Simulation summary

## Ge(111) with a single hydrogen atom chemisorbed on each first-layer germanium atom, etch step (*Ge)GeH(OH)2 → *GeH + Ge(OH)2(g) (Ge(OH)2 leaving), simulation cell of 1.25 nm²
HSE06-D3(BJ)//r2SCAN+rVV10 results
remark: its k-points omit Γ, so the gap may be too wide
calculated band gap of the thin slab before the reaction step, including surface states: 1.82 eV
HOMO level of the slab before the etch step (E_vac = 0): -4.92 eV
vacuum-referenced lowest unoccupied eigenvalue of the slab prior to the step: -3.10 eV
calculated thin-slab bandgap (transition state, surface states included): 1.60 eV
calculated thin-slab band gap including surface states after the reaction step and removal of any gaseous product: 1.82 eV
position of the slab's highest occupied electronic level after the step and loss of any gaseous product (vacuum level set to zero): -4.87 eV

## H-terminated Si0.5Ge0.5(100)-(2×1) with one H per dimer atom, etch step (*GeH)(*Si)2SiH + Cl2(g) → (*GeH)(*Si)SiHCl + *SiCl (Cl2 breaking the Si-Si back bond), scission of the 2.36 Å bond at the Si center initially coordinated by one H (1.49 Å), two Si (2.35, 2.36 Å) and one Ge (2.46 Å), 1.22 nm² cell
HSE06-D3(BJ)//r2SCAN+rVV10 results
remark: its k-points omit Γ, so the gap may be too wide; one random arrangement of the alloy
calculated band gap of the thin slab before the reaction step, including surface states: 2.07 eV
HOMO level of the slab before the etch step (E_vac = 0): -5.26 eV
vacuum-referenced lowest unoccupied eigenvalue of the slab prior to the step: -3.19 eV
calculated thin-slab band gap including surface states after the reaction step and removal of any gaseous product: 2.13 eV
position of the slab's highest occupied electronic level after the step and loss of any gaseous product (vacuum level set to zero): -5.59 eV
lowest unoccupied orbital energy ε_LUMO of the slab relative to E_vac (post-step, any volatile product removed): -3.47 eV